{"compound": "Rh3AgCu2Al2", "space_group": "Pmmm, orthorhombic", "system": "+1.6% uniaxial strain along [010]", "method": "MS0", "density of states within about 0.2 eV of the Fermi energy [states/eV per atom]": 0.387}
{"compound": "FeCo5Zn2", "space_group": "I4/mmm, tetragonal", "method": "r²SCAN", "density of states within about 0.2 eV of the Fermi energy [states/eV per atom]": 0.556, "degree of spin polarisation around EF [%]": -46.06, "largest atomic spin magnetic moment [μ_B]": 2.926}
{"compound": "V5Se4", "space_group": "I4/m", "system": "on the lattice of Ta5Se4", "method": "r²SCAN", "remark": "doubtful: this method may have relaxed the cell to another structure than the given one", "density of states within about 0.2 eV of the Fermi energy [states/eV per atom]": 0.841}
{"compound": "Ag5Li3", "space_group": "P4/mmm, tetragonal", "system": "at 6 GPa", "method": "HSE", "density of states within about 0.2 eV of the Fermi energy [states/eV per atom]": 0.251}